First-principles data

r2SCAN+rVV10 run on SiO2(101) (α-cristobalite, 4.9 single silanols/nm²), band of the symmetric Si-C stretch of CH3 bonded to Si (mixed with the symmetric Si-O stretch of O bonded to two Si; one mode per cell) at the reacting site before the step O-SiMe3* + SiH2Cl2 → O-SiH2Cl* + SiMe3Cl (earlier: SiMe3(NMe2) binds at O-H and loses NMe2 as HNMe2), 1.6 nm² cell (remark: not checked against measurements; less sure, as it couples to atoms that were held) finished: IR intensity per cell with the field normal to the surface = 6.4 km/mol